Q: What does r2SCAN give for Na3TaS4 in I-42m?
A: The hole mass (harmonic mean over directions) is 3.631 m_e.